C_Si + H near the 4H-SiC/SiO2 interface (polar faces), 1.4 Å deep in 4H-SiC, interface 2, C-face (000-1) 4H-SiC/SiO2 by TASK (remark: one site in one model; a metastable level in HSE06; includes a wider rearrangement of the stack; its depth differs with its charge; the same calculation in HSE06 missed its lab check) -> transition level above valence band of 4H-SiC (+3/+2) 0.97 eV
a C dangling bond (backed by three Si) with added F near the interface of Al2O3 on 4H-SiC(0001), 1.0 Å into the 4H-SiC from interface 2, the C face, (000-1), of 4H-SiC against Al2O3 by HISS (remark: one site in one model; a metastable level in HSE06; a lower structure may be missing; the passivant doesn't stay bonded at the defect; the defect moves or rebonds away from this site; involves a charge that breaks a bond of the interface's own; the carrier is trapped on other atoms nearby; its depth differs with its charge; the same calculation in HSE06 missed its lab check) -> transition level above valence band of 4H-SiC (-1/-2) 1.61 eV